1. ScRhAg2 (I4/mmm): r2SCAN phonon-limited basal-plane resistivity at 300 K 15.13 μΩ·cm, c-axis electron-phonon resistivity at 300 K 9.397 μΩ·cm, electron-phonon interaction constant lambda 0.208, average distance an electron travels between collisions at 300 K 14.64 nm
2. ZrMo2N3 (P-6m2): PBEsol (remark: doubtful) phonon-limited basal-plane resistivity at 300 K 46.55 μΩ·cm, c-axis electron-phonon resistivity at 300 K 430.3 μΩ·cm, electron-phonon interaction constant lambda 0.864, average distance an electron travels between collisions at 300 K 2.711 nm
3. Ag2CuGeS4 (#82): r2SCAN phonon-limited basal-plane resistivity at 300 K 97.36 μΩ·cm, c-axis electron-phonon resistivity at 300 K 116.8 μΩ·cm, electron-phonon interaction constant lambda 0.460, average distance an electron travels between collisions at 300 K 3.092 nm
4. NiAs-type TiAs: r2SCAN phonon-limited basal-plane resistivity at 300 K 48.80 μΩ·cm, c-axis electron-phonon resistivity at 300 K 21.35 μΩ·cm, electron-phonon interaction constant lambda 0.337, average distance an electron travels between collisions at 300 K 4.069 nm
5. MgLaPt intermetallic (#129): r2SCAN phonon-limited basal-plane resistivity at 300 K 26.23 μΩ·cm, c-axis electron-phonon resistivity at 300 K 71.06 μΩ·cm, electron-phonon interaction constant lambda 0.491, average distance an electron travels between collisions at 300 K 4.965 nm
6. L10 PtPd: r2SCAN phonon-limited basal-plane resistivity at 300 K 9.471 μΩ·cm, c-axis electron-phonon resistivity at 300 K 9.884 μΩ·cm, electron-phonon interaction constant lambda 0.485, average distance an electron travels between collisions at 300 K 6.522 nm
7. Ru5NiAl6 (P4/mmm): r2SCAN phonon-limited basal-plane resistivity at 300 K 8.742 μΩ·cm, c-axis electron-phonon resistivity at 300 K 18.28 μΩ·cm, electron-phonon interaction constant lambda 0.323, average distance an electron travels between collisions at 300 K 8.818 nm
8. yttrium rhodium aluminum germanide Y3RhAl3Ge2 (#189): r2SCAN phonon-limited basal-plane resistivity at 300 K 46.35 μΩ·cm, c-axis electron-phonon resistivity at 300 K 37.06 μΩ·cm, electron-phonon interaction constant lambda 0.292, average distance an electron travels between collisions at 300 K 8.597 nm
9. Pt2Zn2Ga intermetallic (#164): r2SCAN phonon-limited basal-plane resistivity at 300 K 11.88 μΩ·cm, c-axis electron-phonon resistivity at 300 K 18.33 μΩ·cm, electron-phonon interaction constant lambda 0.555, average distance an electron travels between collisions at 300 K 7.600 nm
10. Hf2PdIn intermetallic (#123): r2SCAN phonon-limited basal-plane resistivity at 300 K 39.24 μΩ·cm, c-axis electron-phonon resistivity at 300 K 26.33 μΩ·cm, electron-phonon interaction constant lambda 0.581, average distance an electron travels between collisions at 300 K 4.357 nm
11. Mo (Im-3m), -0.8% biaxial strain in the (111) plane: PBEsol phonon-limited basal-plane resistivity at 300 K 5.098 μΩ·cm, c-axis electron-phonon resistivity at 300 K 5.110 μΩ·cm, electron-phonon interaction constant lambda 0.423, average distance an electron travels between collisions at 300 K 12.99 nm [lab value: unstrained Mo (Im-3m): resistivity 5.2 μΩ cm (bulk); unstrained Mo (bcc, Im-3m): resistivity 5.2 μΩ cm (273 K), electron–phonon coupling constant 0.41]
12. strontium gold silicide SrAuSi (#119): r2SCAN phonon-limited basal-plane resistivity at 300 K 106.0 μΩ·cm, c-axis electron-phonon resistivity at 300 K 99.99 μΩ·cm, electron-phonon interaction constant lambda 0.740, average distance an electron travels between collisions at 300 K 2.777 nm
13. ordered Sr0.5Ca1.5Cu (#99): r2SCAN phonon-limited basal-plane resistivity at 300 K 19.98 μΩ·cm, c-axis electron-phonon resistivity at 300 K 17.25 μΩ·cm, electron-phonon interaction constant lambda 0.302, average distance an electron travels between collisions at 300 K 9.081 nm
14. Ir2ZnGe (P4/mmm): r2SCAN phonon-limited basal-plane resistivity at 300 K 12.26 μΩ·cm, c-axis electron-phonon resistivity at 300 K 15.05 μΩ·cm, electron-phonon interaction constant lambda 0.231, average distance an electron travels between collisions at 300 K 17.78 nm
15. niobium iridium phosphide NbIrP (#189), fixed ZrIrP cell: PBEsol (remark: doubtful) phonon-limited basal-plane resistivity at 300 K 200.7 μΩ·cm, c-axis electron-phonon resistivity at 300 K 144.6 μΩ·cm, electron-phonon interaction constant lambda 0.605, average distance an electron travels between collisions at 300 K 2.299 nm
16. RhPt intermetallic (#166): PBEsol phonon-limited basal-plane resistivity at 300 K 7.221 μΩ·cm, c-axis electron-phonon resistivity at 300 K 6.098 μΩ·cm, electron-phonon interaction constant lambda 0.441, average distance an electron travels between collisions at 300 K 5.952 nm
17. strontium lanthanum germanide SrLaGe4 (#119): r2SCAN phonon-limited basal-plane resistivity at 300 K 77.25 μΩ·cm, c-axis electron-phonon resistivity at 300 K 105.0 μΩ·cm, electron-phonon interaction constant lambda 0.948, average distance an electron travels between collisions at 300 K 3.210 nm
18. LaCoAl6 intermetallic (#123): r2SCAN phonon-limited basal-plane resistivity at 300 K 17.45 μΩ·cm, c-axis electron-phonon resistivity at 300 K 31.22 μΩ·cm, electron-phonon interaction constant lambda 0.335, average distance an electron travels between collisions at 300 K 8.755 nm
19. Ru (#166): r2SCAN phonon-limited basal-plane resistivity at 300 K 9.643 μΩ·cm, c-axis electron-phonon resistivity at 300 K 20.56 μΩ·cm, electron-phonon interaction constant lambda 0.630, average distance an electron travels between collisions at 300 K 5.894 nm [lab value: Ru (cph, P63/mmc): resistivity 7.29 μΩ cm (single crystal, in the basal plane, 293.15 K); Ru (hcp, P63/mmc): electron–phonon coupling constant 0.47; Ru (hexagonal, P63/mmc): resistivity 5.7 μΩ cm (single crystal, along c, 298 K)]
20. lanthanum nickel germanide LaNiGe (#109): r2SCAN phonon-limited basal-plane resistivity at 300 K 94.48 μΩ·cm, c-axis electron-phonon resistivity at 300 K 140.4 μΩ·cm, electron-phonon interaction constant lambda 0.608, average distance an electron travels between collisions at 300 K 2.548 nm
21. tantalum palladium germanide TaPdGe2 (#129): r2SCAN phonon-limited basal-plane resistivity at 300 K 52.54 μΩ·cm, c-axis electron-phonon resistivity at 300 K 132.7 μΩ·cm, electron-phonon interaction constant lambda 0.586, average distance an electron travels between collisions at 300 K 4.308 nm
22. Mo4Rh intermetallic (#166): r2SCAN phonon-limited basal-plane resistivity at 300 K 44.42 μΩ·cm, c-axis electron-phonon resistivity at 300 K 28.96 μΩ·cm, electron-phonon interaction constant lambda 0.974, average distance an electron travels between collisions at 300 K 2.706 nm
23. zirconium silver antimonide ZrAg5Sb (#123): r2SCAN phonon-limited basal-plane resistivity at 300 K 41.95 μΩ·cm, c-axis electron-phonon resistivity at 300 K 61.54 μΩ·cm, electron-phonon interaction constant lambda 0.764, average distance an electron travels between collisions at 300 K 3.154 nm
24. LuGeS (#129): PBEsol phonon-limited basal-plane resistivity at 300 K 12.95 μΩ·cm, c-axis electron-phonon resistivity at 300 K 197.2 μΩ·cm, electron-phonon interaction constant lambda 0.534, average distance an electron travels between collisions at 300 K 8.056 nm